formula & case & theory & remark & result \\
\hline
insertion reaction WO$_2$Cl$_2$ + SiHCl → WO$_2$(SiHCl$_2$)Cl in the gas phase & - & PW6B95-D3(BJ)//ωB97X-D3(BJ) & the same calculation in ωB97M-V missed its lab check on transition metals' reaction enthalpies & reaction enthalpy at 298 K -162.2 kJ/mol \\
the gas-phase protolysis SnCl2 + CH3SH → Sn(CH3S)Cl + HCl & - & ωB97M-V//ωB97X-D3(BJ) & - & reaction enthalpy at 298 K 35.4 kJ/mol; Gibbs energy of reaction at 100 °C and 1 bar 42.4 kJ/mol; Gibbs energy of reaction at 200 °C and 1 bar 44.4 kJ/mol; Gibbs energy of reaction at 300 °C and 1 bar 46.4 kJ/mol; Gibbs energy of reaction at 400 °C and 1 bar 48.3 kJ/mol \\
the gas-phase protolysis SiBr4 + CH3CH2OH → SiBr3OCH2CH3 + HBr & - & PW6B95-D3(BJ)//ωB97X-D3(BJ) & - & reaction enthalpy at 298 K -33.9 kJ/mol \\
gas-phase protolysis Ta(N(CH3)2)5 + CH3CH(CH3)OH → Ta(CH3CH(CH3)O)(N(CH3)2)4 + HN(CH3)2 & - & ωB97M-V//ωB97X-D3(BJ) & this method missed its lab check on transition metals' reaction enthalpies & reaction enthalpy at 298 K -68.0 kJ/mol; Gibbs energy of reaction at 100 °C and 1 bar -67.7 kJ/mol; Gibbs energy of reaction at 200 °C and 1 bar -66.6 kJ/mol; Gibbs energy of reaction at 300 °C and 1 bar -65.2 kJ/mol; Gibbs energy of reaction at 400 °C and 1 bar -63.6 kJ/mol \\
reaction of SiH(CH$_3$)$_3$ with CH$_3$SH to form Si(CH$_3$)$_3$(SCH$_3$) and H$_2$ in the gas phase & - & CCSD(T)//ωB97X-D3(BJ) & - & reaction enthalpy at 298 K -53.6 kJ/mol \\
reaction of Ga(C$_2$H$_5$)$_3$ with PH$_3$ to form Ga(C$_2$H$_5$)$_2$(PH$_2$) and C$_2$H$_6$ in the gas phase & - & CCSD(T)//ωB97X-D3(BJ) & - & reaction enthalpy at 298 K -65.8 kJ/mol \\
the gas-phase ligand exchange Rh(hfac)(CO)2 + SiH2I2 → RhI(CO)2 + SiH2IOC(CF3)(CHC(CF3)(O)) & hfac: hexafluoroacetylacetonate & ωB97M-V//ωB97X-D3(BJ) & not checked against measurements & reaction enthalpy at 298 K 69.3 kJ/mol; Gibbs energy of reaction at 100 °C and 1 bar 58.4 kJ/mol; Gibbs energy of reaction at 200 °C and 1 bar 55.9 kJ/mol; Gibbs energy of reaction at 300 °C and 1 bar 53.5 kJ/mol; Gibbs energy of reaction at 400 °C and 1 bar 51.1 kJ/mol \\
the gas-phase ligand exchange TiF4 + GeH4 → TiHF3 + GeH3F & - & r2SCAN-D4//ωB97X-D3(BJ) & not checked against measurements & reaction enthalpy at 298 K 157.5 kJ/mol \\
gas-phase ligand exchange between PtHF$_5$ and BH$_3$ to form PtH$_2$F$_4$ and BH$_2$F & - & r2SCAN-D4//ωB97X-D3(BJ) & not checked against measurements; a species has a lower, rearranged form; strong spin-orbit coupling is left out & reaction enthalpy at 298 K -500.7 kJ/mol \\
gas-phase abstraction reaction of Cl atoms with Ti(CH$_3$)Cl$_3$ to give Ti(CH$_2$)Cl$_3$ and HCl & - & PW6B95-D3(BJ)//ωB97X-D3(BJ) & the same calculation in ωB97M-V missed its lab check on transition metals' reaction enthalpies & reaction enthalpy at 298 K -16.8 kJ/mol \\
gas-phase protolysis MoO2(acac)2 + HCOOH → MoO2(HCOO)(acac) + Hacac & Hacac: acetylacetone (enol), acac: acetylacetonate & PW6B95-D3(BJ)//ωB97X-D3(BJ) & the same calculation in ωB97M-V missed its lab check on transition metals' reaction enthalpies & reaction enthalpy at 298 K 22.6 kJ/mol \\
the gas-phase protolysis Ta(NH2)2F3 + NH3 → Ta(NH2)3F2 + HF & - & PBE0-D3(BJ)//ωB97X-D3(BJ) & the same calculation in ωB97M-V missed its lab check on transition metals' reaction enthalpies & reaction enthalpy at 298 K 88.3 kJ/mol \\
the gas-phase silylation Sc(Me-amd)3 + SiH4 → Sc(Me-amd)2(SiH3) + HMe-amd & HMe-amd: N,N'-dimethylacetamidine, Me-amd: N,N'-dimethylacetamidinate & PBE0-D3(BJ)//ωB97X-D3(BJ) & not checked against measurements & reaction enthalpy at 298 K 157.5 kJ/mol \\
gas-phase ligand exchange Ir(acac)(cod) + AlCl3 → Ir(cod)Cl + Al(acac)Cl2 & acac: acetylacetonate, cod: 1,5-cyclooctadiene & PW6B95-D3(BJ)//ωB97X-D3(BJ) & not checked against measurements & reaction enthalpy at 298 K -76.6 kJ/mol \\
RuCl₂(CO)₂ + N₂O → RuOCl₂(CO)₂ + N₂ (O transfer, gas phase) & - & PBE0-D3(BJ)//ωB97X-D3(BJ) & the same calculation in ωB97M-V missed its lab check on transition metals' reaction enthalpies; spin-contaminated; a ground state's spin is unsure & reaction enthalpy at 298 K -26.4 kJ/mol \\
gas-phase oxidative addition Mo(CH2CHCH2)Cp(CO) + HI → MoH(CH2CHCH2)CpI(CO) & - & r2SCAN-D4//ωB97X-D3(BJ) & the same calculation in ωB97M-V missed its lab check on transition metals' reaction enthalpies; the path may end in a higher isomer of the product & reaction enthalpy at 298 K -152.5 kJ/mol \\